Simulation summary

| Crystal | Symmetry | Case | Functional | Remark | Result |
|---|---|---|---|---|---|
| In4PSb3 | R3m | - | HSE06 | - | lowest q = 0 optical phonon frequency ν_opt (minus sign if imaginary) 31.25 cm-1 |
| Cr2Sn | I4/mmm | - | PBEsol | - | lowest q = 0 optical phonon frequency ν_opt (minus sign if imaginary) 172.5 cm-1 |
| NbRuCu4 | F-43m | - | PBEsol | - | lowest q = 0 optical phonon frequency ν_opt (minus sign if imaginary) 108.5 cm-1 |
| BaPdLiGa | R3m | - | PBEsol | - | lowest q = 0 optical phonon frequency ν_opt (minus sign if imaginary) 45.57 cm-1 |
| B8 MgTe | - | +4.5% [1-100]/[11-20] shear strain | PBEsol | - | lowest q = 0 optical phonon frequency ν_opt (minus sign if imaginary) 93.28 cm-1; average high-frequency dielectric constant 9.059; isotropically averaged refractive index n(λ → ∞) 3.010 |
| MoCuAl4 | P4/mmm | - | PBEsol | - | lowest q = 0 optical phonon frequency ν_opt (minus sign if imaginary) 150.0 cm-1; phonon-limited basal-plane resistivity at 300 K 23.31 μΩ-cm; c-axis electron-phonon resistivity at 300 K 23.66 μΩ-cm; electron-phonon coupling constant λ 0.414; electronic mean free path at T = 300 K 6.784 nm |
| Nb3Ti2Mo | Amm2 | - | PET-OMat-S (machine-learned potential) | - | lowest q = 0 optical phonon frequency ν_opt (minus sign if imaginary) 120.2 cm-1 |
| Ti3Mn | Immm | - | r2SCAN | - | lowest q = 0 optical phonon frequency ν_opt (minus sign if imaginary) 86.72 cm-1 |
| In4NP2As | R3m | at 4 GPa | r2SCAN | - | lowest q = 0 optical phonon frequency ν_opt (minus sign if imaginary) 33.30 cm-1 |
| Zr2Si | I4/mcm | constrained to the Zr2Ge lattice | r2SCAN | - | lowest q = 0 optical phonon frequency ν_opt (minus sign if imaginary) 135.4 cm-1 |
| Ti4Pt4In2BiSb | I-4 | +4.5% [110] uniaxial strain | r2SCAN | - | lowest q = 0 optical phonon frequency ν_opt (minus sign if imaginary) 67.97 cm-1 |
| Zr6PtAg | Pm-3 | - | MACE-MPA-0 (machine-learned potential) | - | lowest q = 0 optical phonon frequency ν_opt (minus sign if imaginary) 61.39 cm-1 |
| Fe5Ni | P4/mmm | - | PET-OMat-S (machine-learned potential) | not the ground state | lowest q = 0 optical phonon frequency ν_opt (minus sign if imaginary) 72.47 cm-1 |
| Mg2C3 | Pnnm | -3.6% biaxial strain in the (001) plane | r2SCAN | - | lowest q = 0 optical phonon frequency ν_opt (minus sign if imaginary) 107.8 cm-1; average high-frequency dielectric constant 5.218; isotropically averaged refractive index n(λ → ∞) 2.284 |
| CaSn2S3 | I4/mmm | - | LDA | - | lowest q = 0 optical phonon frequency ν_opt (minus sign if imaginary) 53.99 cm-1 |
| GaS | C2/m | - | PET-MAD-S 1.6+D3(BJ) (machine-learned potential) | - | lowest q = 0 optical phonon frequency ν_opt (minus sign if imaginary) 69.07 cm-1 |
| Cs2MgH4 | I4/mmm | uniaxial [100] strain of +1.6%, laterally clamped | HSE06 | - | lowest q = 0 optical phonon frequency ν_opt (minus sign if imaginary) 59.49 cm-1 |
| In2GaAlN4 | R3m | - | r2SCAN | - | lowest q = 0 optical phonon frequency ν_opt (minus sign if imaginary) 66.72 cm-1; directionally averaged lattice thermal conductivity κL at 300 K 63.50 W/mK; κL (⊥ c, 300 K) 72.08 W/mK; average lattice thermal conductivity of the isotopically pure crystal at 300 K 65.33 W/mK |
| Gd2O2S | P-3m1 | constrained to the Er2O2S lattice | PBEsol | - | lowest q = 0 optical phonon frequency ν_opt (minus sign if imaginary) 112.3 cm-1 |
| LaRh2B2N | I4/mmm | - | MACE-MPA-0 (machine-learned potential) | - | lowest q = 0 optical phonon frequency ν_opt (minus sign if imaginary) 93.67 cm-1 |
| wurtzite CdO | - | - | r2SCAN | - | lowest q = 0 optical phonon frequency ν_opt (minus sign if imaginary) 58.10 cm-1; directionally averaged lattice thermal conductivity κL at 300 K 14.89 W/mK; κL (⊥ c, 300 K) 12.74 W/mK; lattice thermal conductivity in the c direction at 300 K 19.18 W/mK; average lattice thermal conductivity of the isotopically pure crystal at 300 K 15.41 W/mK |
| Mg3ZnGe2O8 | P-3m1 | - | PET-OMat-S+D3(BJ) (machine-learned potential) | - | lowest q = 0 optical phonon frequency ν_opt (minus sign if imaginary) 104.5 cm-1; directionally averaged lattice thermal conductivity κL at 300 K 4.002 W/mK; κL (⊥ c, 300 K) 3.180 W/mK; lattice thermal conductivity in the c direction at 300 K 5.646 W/mK; average lattice thermal conductivity of the isotopically pure crystal at 300 K 4.095 W/mK |
| CsAuH2 | R-3m | - | PBEsol | doubtful: it relaxed to a cell whose proportions differ from the given one's by over 8% | lowest q = 0 optical phonon frequency ν_opt (minus sign if imaginary) 38.00 cm-1; average high-frequency dielectric constant 2.943; isotropically averaged refractive index n(λ → ∞) 1.716; linear birefringence (e-ray index minus o-ray index) 0.088 |
| Zn3CdIn2P2N8 | P1 | - | PET-MAD-S 1.6 (machine-learned potential) | - | lowest q = 0 optical phonon frequency ν_opt (minus sign if imaginary) 96.16 cm-1 |